Q: What does HSE06 hybrid DFT give for Al4PAs3 (R3m, #160)?
A: The computed electronic band gap is 2.06 eV.